DFT results

Task: estimate the r²SCAN ΔSCF result for Si_La-v_O in hexagonal La2O3 (charge +1, on the O site with 4 La at 2.37 to 2.45 Å, atom: O with 1 Si at 1.71 Å and 3 La at 2.57 to 2.68 Å, 1.7 Å from the defect) (remark: such values missed their lab check).
Answer: O 1s core-level shift relative to the same site in the perfect crystal 0.73 eV, O 1s core-level binding energy shift relative to the average over O sites in the perfect crystal 0.86 eV, initial-state O 1s binding-energy shift with respect to the corresponding site in the pristine crystal 0.49 eV and final-state relaxation contribution to the O 1s BE shift from the perfect-lattice value at the same site 0.24 eV

Task: estimate the r²SCAN result for the Σ11 (113) symmetric tilt grain boundary about the [1-10] axis in fluorite CoSi2, with S substituting for Co (number of solute atoms per unit GB area = 1.07 nm⁻²) (remark: not checked against measurements).
Answer: minimum E_seg with respect to an equivalent bulk CoSi2 site (negative if bound) -0.77 eV

Q: What does r²SCAN+rVV10 give for a Si atom (in C6H18Cl2GeSbSi2; bonded to 3 C and Sb; one of 2 alike) of the adsorbed product of the step O-GeCl3* + Sb(SiMe3)3 → O-GeCl2(Sb(SiMe3)2)* + SiMe3Cl (earlier: GeCl4 binds at O-H and loses Cl as HCl) on α-cristobalite SiO2 (101) with silanol number α_OH = 4.9 nm⁻² (single silanols) (θ = 0.61 nm⁻²) (remark: the product may have lower forms)?
A: The interatomic distance between bonded Si and C atoms is 1.87 Å, the interatomic distance between bonded Si and Sb atoms is 2.62 Å and the height h above the top non-H atom of the adsorbate-free slab is 3.0 Å.

Task: estimate the harmonic transition-state theory on r²SCAN+rVV10//rev-vdW-DF2 result for the reaction Hf(N(CH3)2)3* → Hf(N(CH3)2)2* + N(CH3)2* on Si-terminated HfSi(210) (axes b < c < a) (remark: the same calculation in rev-vdW-DF2 missed its lab check on barriers; the saddle has no imaginary mode on a rigid slab).
Answer: log10 of the forward rate constant in s⁻¹ at 200 °C -2.6, log10 of the forward rate constant in s⁻¹ at 300 °C 0.3, log10 of the forward rate constant in s⁻¹ at 400 °C 2.4 and log10 of the reverse rate constant in s⁻¹ at 300 °C, per site at unit coverages 7.5

Task: estimate the HISS result for a near-interface V_Ga at SiO2/GaN(1-100) (3.4 Å into the GaN from interface 2, at a site bonded to 4 N, Fermi level at the VBM of GaN, against α-Ga) (remark: one site in one model; the defect moves or rebonds away from this site; not converged with the cell's size; a hybrid's energy for a metal is a doubtful reference; not checked against measurements).
Answer: defect formation energy in charge state +4 4.26 eV

Task: estimate the DD-RSH-CAM result for Pd_Hf in ordered Hf0.5Zr0.5O2 [P2_1, no. 4] (ordered phase of the alloy) (remark: less sure for a partly filled d or f shell).
Answer: (2-/3-) charge transition level above the VBM 4.60 eV, (2-/3-) charge transition level below the CBM 2.12 eV, (3-/4-) charge transition level above the VBM 5.28 eV and (3-/4-) charge transition level below the CBM 1.44 eV

Task: estimate the DD-r²SCAN result for Al_Si-Ni_i in c-Si (μ_tot(q = 0) = 1 μB, μ_tot(q = -1) = 0 μB).
Answer: mass-weighted displacement ΔQ between charge states 0 and -1 2.73 amu^½ Å and largest single-atom relaxation between charge states 0 and -1 0.33 Å

Q: What does harmonic transition-state theory on optB88-vdW//rev-vdW-DF2 give for CH3OH* + O* → CH3O* + OH* over Mo(110) at an O precoverage of 6.2 per nm² (slab cell with a surface area of 1.12 nm²) (remark: the same calculation in rev-vdW-DF2 missed its lab check on clean surfaces' barriers)?
A: The base-10 logarithm of the per-site forward rate constant in s⁻¹ at 200 °C and unit coverages is 9.7, the base-10 logarithm of the per-site forward rate constant in s⁻¹ at 300 °C and unit coverages is 10.3, the base-10 logarithm of the per-site forward rate constant in s⁻¹ at 400 °C and unit coverages is 10.7 and the log10 of the reverse rate constant in s⁻¹ at 300 °C, per site at unit coverages is 6.1.

Task: estimate the HSE06 result for Ga on Ge's site next to a vacancy of O in rutile GeO2 [P42/mnm] (charge 0, spin 1/2, about Cs symmetry, nucleus: O with 3 Ge at 1.86 to 1.91 Å, 1.91 Å from the atom with the most spin) (remark: this charge is never the stable one).
Answer: site-projected net spin of p character (PAW sphere) 0.037 electrons

Task: estimate the HSE06 result for a near-interface Ga dangling bond (3 × N back bonds) with OH added, Si3N4 on polar Al0.25Ga0.75N faces (Al0.25Ga0.75N side of interface 1 with Si3N4 (Al0.25Ga0.75N(0001), metal polarity), distance 0.6 Å) (remark: one site in one model; the site was built around H, so may be tight; a lower structure may be missing; the passivant also bonds to other atoms; its depth differs with its charge; not checked against measurements).
Answer: OH-radical binding energy (bound if >0), q = 0 before and after binding 5.37 eV and energy released on binding a free OH radical, Fermi level at the middle of the Al0.25Ga0.75N band gap 4.34 eV

Task: estimate the rev-vdW-DF2 result for Nb substituting for one Co atom at a depth of 0.2 Å in Al/Co-terminated CoAl(110) (remark: this method missed its lab check on pure metals).
Answer: reaction energy for substituting Nb for Co, consuming solid Nb and forming ferromagnetic solid Co 1.34 eV and energy change on moving the impurity to this site from an equivalent site 4.1 Å below the surface -1.42 eV

Q: What does DD-PBE0 on HSE06 geometries give for Ca_Al-v_N in 2H-AlN (charge +1, spin 1/2, about Cs symmetry, nucleus: Al with 3 N at 1.82 to 1.85 Å, with the most spin, mean of 2 alike) (remark: the isotropic part lacks core polarization)?
A: The isotropic hyperfine parameter a for ²⁷Al is 83.7 MHz and the b(²⁷Al) = (A_∥ − A_iso)/2 is 16.2 MHz.

Q: What does r²SCAN with semicore states give for an O atom (bonded to 1 Ga and 3 Zn at 1.92 to 2.12 Å) in amorphous Ga-Zn oxide (Ga:Zn = 2:1) (defect-free, quenched sample 5) (remark: such values missed their lab check; a learned potential made the glass)?
A: The ¹⁷O quadrupole coupling constant (C_Q) is -1.35 MHz.

Task: estimate the HSE06+rVV10 on r²SCAN+rVV10 geometries result for Zr adatom on freestanding 1T-PtSe2 (monolayer) with an isolated Pt vacancy (binding site reached from above, in-plane periodic sheet, 47 atoms per cell excluding the adatom).
Answer: HOMO level, with the atom-side vacuum level as zero -6.00 eV and E_LUMO − E_vac (atom side) -4.29 eV

Q: What does RPBE on r²SCAN+rVV10 geometries give for a short-circuited TaN(111)/Hf0.5Zr0.5O2(001)/TaN(111) capacitor with a polar Pca2_1 film and Ta-terminated electrodes (abrupt-interface monodomain model, ordered alloy 8 cation planes thick, TaN (rock salt) epitaxially strained to the film, P vs. cubic fluorite, added O coverage of 1/2 per outermost cation at the upper interface, P toward the lower interface) (remark: not checked against measurements; an electrode reconstructed)?
A: The out-of-plane electric field E_film (negative if opposed to the polarization P) is 5.8 MV/cm.

Q: What does r²SCAN with semicore states give for an O atom (bonded to 2 In and 2 Zn at 1.96 to 2.28 Å) in amorphous In-Zn mixed oxide with a molar In-to-Zn ratio of 1:3 (non-defective cell, melt-quench realization 7) (remark: such values missed their lab check; a learned potential made the glass)?
A: The ¹⁷O quadrupole coupling constant (C_Q) is 2.98 MHz.

Task: estimate the GGA-PBEsol result for interstitial As in wurtzite BeO [P63mc] (charge +3).
Answer: on-site IFC of As (softest axis) 25.9 eV/Å², on-site force constant of As along the intermediate principal axis 26.3 eV/Å² and on-site IFC of As (stiffest axis) 34.9 eV/Å²

Task: estimate the optB88-vdW//rev-vdW-DF2 result for the reaction Cu(P(CH3)3)(Cp)* → Cu(Cp)* + P(CH3)3* on Al-terminated θ-CuAl2(001) precovered with 21.9 Cu per nm² (slab cell with a surface area of 1.83 nm²) (remark: the same calculation in rev-vdW-DF2 missed its lab check on clean surfaces' barriers; the layer has a lower arrangement that the search missed; the layer is metastable).
Answer: transition-state energy relative to the gas-phase reactant -2.55 eV and ΔE_TS relative to the clean surface (gas-phase reference for both) -0.97 eV

Q: What does r²SCAN+rVV10 give for rock salt-type AlN:B,Y (8.33% B, 8.33% Y, relative to all cations) (fully relaxed Al40B4Y4N48 supercell, one special quasi-random structure) (remark: the same calculation in HSE06 missed its lab check)?
A: The theoretical VBM–CBM gap (counting any defect levels) is 3.34 eV.

Task: estimate the PBEsol ΔSCF on HSE06 geometries result for an Al atom (bonded to 4 O at 1.81 to 1.93 Å and 1 N at 1.84 Å; bonded to the added N; 3.4 Å into the amorphous Al2O3 from the interface) at an O vacancy with added N (charge 0; spin moment 1 μB; 5.2 Å into the amorphous Al2O3 from the interface) in a stack of Al2O3 on InGa3Zn2O8 (both amorphous) (remark: atoms' shifts narrowly missed their lab check; one small model of the interface; includes a wider rearrangement of the stack; the frozen core made Al's shifts 12% off in test molecules).
Answer: initial-state part of the defect-induced Al 2p BE shift (same atom, with vs. without the defect) -0.72 eV and final-state component of the Al 2p CLS vs. the same atom in the defect-free cell -0.16 eV

Q: What does LDA give for wurtzite AlN with Mg on 8.33% of the cation sites and Zr on 8.33% of the cation sites ((0001) film at +1% biaxial strain, one quasi-random Al40Mg4Zr4N48 cell, uniform polarization reversal through the layered hexagonal structure) (remark: the same calculation in r2SCAN+rVV10 missed its lab check; real films switch at far lower fields)?
A: The intrinsic coercive field from the maximum slope of the switching path, forward is 22.6 MV/cm and the backward-switching intrinsic E_c, from the steepest gradient of the energy–polarization path is 22.2 MV/cm.

Task: estimate the transition-state theory on RPBE result for a single Co atom adsorbed on Ni(100) (remark: the same calculation in r2SCAN+rVV10 missed its lab check on barriers).
Answer: surface-diffusion hop rate per path, lowest-barrier direction, 25 °C 1.2 s⁻¹, surface-diffusion hop rate per path, lowest-barrier direction, 100 °C 400 s⁻¹, surface-diffusion hop rate per path, lowest-barrier direction, 250 °C 310000 s⁻¹ and surface-diffusion hop rate per path, lowest-barrier direction, 400 °C 1.2e+07 s⁻¹

Q: What does r²SCAN+rVV10 give for o-Hf0.5Zr0.5O2 (Pca2₁, polar) ((101) thin film, -2% epitaxial strain, one Hf16Zr16O64 SQS supercell, lowest unconstrained path found for ferroelectric switching of 32 f.u.)?
A: The V/N_cation at the transition state is 33.65 Å3 and the theoretical VBM–CBM gap (at the transition state) is 4.68 eV.

Q: What does RPBE//rev-vdW-DF2 give for Ir(CH2CHCH2)3 on the (111) surface of iridium precovered with 5.0 oxygen atoms per nm² (slab cell with a surface area of 1.61 nm²) (remark: the same calculation in rev-vdW-DF2 missed its lab check on clean surfaces)?
A: The adsorption energy E_ads (negative = bound) is 0.27 eV and the weakening of adsorption relative to the clean surface (positive if weaker) is 0.11 eV.